Computed values

1. W on Si's site near the interface of pseudomorphic Si0.75Ge0.25 on Si(001), 2.0 Å into the Si from interface 1, at a site bonded to 4 Si, Fermi level at the VBM of Si0.75Ge0.25, against bcc W and Si: HISS (remark: one site in one model; a hybrid's energy for a metal is a doubtful reference; not checked against measurements) defect formation energy in charge state 0 3.94 eV, defect formation energy in charge state -1 5.05 eV
2. adsorbed OH on CoAl(110) (mixed Al/Co termination, O precoverage 13.2 nm⁻²), surface cell area 0.91 nm²: RPBE//rev-vdW-DF2 (remark: the same calculation in rev-vdW-DF2 missed its lab check on clean surfaces; the surface itself rearranges; the layer rearranges into a higher form than its reference, and a lower one may exist; an adsorbed state may be short-lived; may include a further rebuilding of the surface) formation energy (reference species: H<sub>2</sub>O(g), H<sub>2</sub>(g)) -1.09 eV, change in adsorption energy relative to the clean surface (positive = weaker binding) -0.79 eV
3. O vacancy near the interface of SiO<sub>2</sub> on a Si<sub>0.75</sub>Ge<sub>0.25</sub>(001) layer strained to the Si lattice, 2-coordinate site (bonded to Si) in a-SiO<sub>2</sub>, 4.2 Å away from interface 1, electron chemical potential at the Si<sub>0.75</sub>Ge<sub>0.25</sub> VBM, O<sub>2</sub> molecules as reservoir: HISS (remark: one site in one model; not checked against measurements) defect formation energy in charge state 0 5.80 eV
4. near-interface oxygen vacancy in a-HfO<sub>2</sub>/a-Al<sub>2</sub>O<sub>3</sub>, in a-HfO<sub>2</sub> 3.0 Å from interface 1, at a site bound to 3 Hf, Fermi energy at the a-HfO<sub>2</sub> valence-band edge, against the isolated O<sub>2</sub> molecule: r²SCAN (remark: one site in one model; not checked against measurements) defect formation energy in charge state +1 3.25 eV, defect formation energy in charge state 0 6.39 eV